Simulation summary

| Crystal | Space group | System | Method | Remark | Result |
|---|---|---|---|---|---|
| a-Si3N4 with an areal density of 4.3 per nm² for NH2 and 4.3 per nm² for NH | - | reaction C2H3O2* + H2O → AcOH + OH* at a full inhibitor layer of acetic acid (bound by AcOH + NH2* → C2H3O2* + NH3; 4.3 per nm²), 1.16 nm² supercell, gas pressure 10 Pa | transition-state theory on HSE06-D3(BJ)//r²SCAN+rVV10 | r2SCAN+rVV10 missed its lab check on layers' densities and losses; its edge-sharing tetrahedra may be unusually reactive; one patch of a glass that a learned potential made; the loss may only thin the layer; the saddle covers only part of the step; the slab has a lower form; the top comes before the co-reactant splits | log10 of the net rate per site in s⁻¹, ignoring competing reactions (150 °C) -6.0; log10 of the net rate per site in s⁻¹, ignoring competing reactions (250 °C) -4.9; log10 of the net rate per site in s⁻¹, ignoring competing reactions (350 °C) -4.1; log10 of the net rate per site in s⁻¹, ignoring competing reactions (450 °C) -3.6 |
| alpha-quartz silicon dioxide | P3_221 | (As_Si + Hf_Si) complex, net charge +1 e | r²SCAN | such values missed their lab check | initial-state O 1s binding-energy shift from the perfect crystal (one atom 4.2 Å from the defect's centre) 1.02 eV; initial-state Si 2p binding-energy shift from the perfect crystal (one atom 4.7 Å from the defect's centre) 0.42 eV |
| gas-phase reaction Y(EtCp)3 + HF → Y(EtCp)2F + EtCpH | - | - | transition-state theory on ωB97M-V//PBE0-D3(BJ) | not checked against measurements; the reactants first form a complex; the barrier from the reactants' complex may be much higher | log10 of the rate per molecule in s⁻¹ under 100 Pa of the co-reactant (200 °C) 5.3; log10 of the rate per molecule in s⁻¹ under 100 Pa of the co-reactant (300 °C) 4.8; log10 of the rate per molecule in s⁻¹ under 100 Pa of the co-reactant (400 °C) 4.4 |
| AlBrI3* dissociation to AlBrI2* + I* on the Al3Sc(111) surface exposing both Al and Sc | - | - | rev-vdW-DF2 | this method missed its lab check | activation barrier from the adsorbed reactant 0.19 eV |
| amorphous In2O3 | - | In atom (bonded to 5 O; 3.20 Å from the defect) at interstitial H (charge +1; as a hydroxyl; nearest metals In at 2.6 Å, In at 2.6 Å, In at 2.9 Å, In at 3.0 Å and In at 3.2 Å) | r²SCAN | such values missed their lab check, which had only other elements; a learned potential made the glass | quadrupole coupling C_Q of ¹¹⁵In 226 MHz; field-gradient asymmetry η 0.46 |
| the gas-phase dissociative electron attachment e⁻ + SnPhCl3 → SnCl3⁻ + Ph | - | - | B2GP-PLYP-D3(BJ)//ωB97X-D3(BJ) | not checked against measurements | thermochemical threshold energy at 0 K -0.76 eV |
| clean (010)-oriented NiSi surface (Pnma convention, b shorter than a and c) | - | C atom (bonded to 3 H and Si; one of 3 alike) of intact adsorbed SiMe3(OMe), adsorption density 0.89 nm⁻² | PBEsol ΔSCF on r²SCAN+rVV10 geometries | not checked against measurements; the thin slab distorts; the surface is metastable, as it has a lower form | core-level C 1s binding-energy shift (relative to C bonded to 3 H and Si in gaseous SiMe3(OMe), after adding the adsorbate-free surface's work function) -0.55 eV |
| amorphous In-Ga-Zn-O (In:Ga:Zn = 4:2:3) | - | H atom (of a hydroxyl; nearest O at 0.993 and 1.68 Å; its O has Zn at 2.02 Å (which has 4 O), Zn at 2.05 Å (4 O), In at 2.30 Å (6 O)) at interstitial H (charge +1; as a hydroxyl; nearest metals Zn at 2.3 Å, Zn at 2.4 Å, In at 2.7 Å, In at 2.8 Å and Ga at 2.9 Å) | LAK on r²SCAN geometries | such values missed their lab check, which had only other elements; a learned potential made the glass; the structure isn't a minimum in HSE06; includes a lasting rearrangement of the glass | quadrupole coupling C_Q of ²H 0.207 MHz; field-gradient asymmetry η 0.05 |
| the aqueous equilibrium [Cd(H2O)7]²⁺ + F⁻ ⇌ [CdF(H2O)5]⁺ + 2 H2O | - | - | DLPNO-CCSD(T)/CBS//B3LYP-D4 plus ωB97M-V/SMD solvation with no outer waters | the same calculation in ωB97M-V/SMD missed its lab check; the method's mean absolute error on like measurements is 9.5 log units | log10 of the binding constant at 25 °C 15.3 |
| 4H-silicon carbide | - | point defect Co_Si, 4H polytype, charge -1, spin 2, on the hexagonal site of Si, about Cs symmetry, nucleus: Co with 4 C at 1.98 to 2.00 Å, part of the defect and with the most spin | r²SCAN on HSE06 geometries | not checked against measurements; the ground state is unsure; rough, as it's sensitive to the k-mesh | quadrupole coupling eQVzz/h of ⁵⁹Co 163 MHz |
| amorphous InGaZnO4 of low density (5.53 g/cm³) | - | O atom (bonded to 1 Ga and 2 Zn; 2.51 Å from the defect) at an O vacancy (charge +2; the missing O was bonded to 1 In, 1 Ga and 1 Zn; nearest metals Ga at 1.8 Å, Zn at 1.8 Å, In at 2.2 Å, Zn at 2.8 Å and Zn at 3.3 Å) | HSE06 on r²SCAN geometries | such values missed their lab check; a learned potential made the glass | quadrupole coupling C_Q of ¹⁷O 5.68 MHz |
| gas-phase dissociative ionization e⁻ + RuMeCl3 → RuCl3 + CH3⁺ + 2 e⁻ | - | - | B2GP-PLYP-D3(BJ)//ωB97X-D3(BJ) | not checked against measurements; a ground state's spin is unsure | thermochemical threshold energy at 0 K 11.97 eV |